DFT results

Calculations on WMoS2Se2 in P-6m2 (-3% biaxial strain in the (0001) plane) with PBE+D3(BJ) yield a static dielectric constant κ of 13.
With DFT (PBEsol), we obtain for HfO2 in P42/nmc a static dielectric constant κ of 61. As measured, HfO2 (phase not stated) has a static permittivity of 25 (gate dielectric).
With DFT (PBEsol), we obtain for BaFBr in P4/nmm (in the SrFBr lattice) a static dielectric constant κ of 7.
Calculations on cubic Ca2Ge with DFT (PBE) (remark: doubtful) yield a static dielectric constant κ of 20.
With DFT (PBE), we obtain for hexagonal La2O3 (+0.5% (0001) biaxial strain) a static dielectric constant κ of 32. When unstrained La2O3 (hexagonal, P-3m1) is measured, the static permittivity is 30.
With DFT (PBEsol), we obtain for Na3BS3 in C2/c a static dielectric constant κ of 13.
Calculations on InAlN2 in P3m1 (+1% biaxial strain in the (0001) plane) with DFT (PBEsol) (remark: doubtful) yield a static dielectric constant κ of 11.
Calculations on thortveitite-type In2Si2O7 with DFT (PBEsol) yield a static dielectric constant κ of 9.
With DFT (PBEsol), we obtain for MgZnO2 in R-3m a static dielectric constant κ of 16.
Calculations on GaAlB2N4 in Cm (under uniaxial strain of -3% in the [001] direction) with DFT (PBEsol) yield a static dielectric constant κ of 10.
Calculations on hexagonal LaCl3 (+3.6% (0001) biaxial strain, out-of-plane dimension fixed) with DFT (PBE) yield a static dielectric constant κ of 12. In experiments on unstrained LaCl3 (hexagonal, P63/m), the static permittivity is 9.66 (single crystal, along c, 293 K, IR reststrahlen reflection fit).
With DFT (PBEsol), we obtain for CdZn3S4 in P-43m a static dielectric constant κ of 9.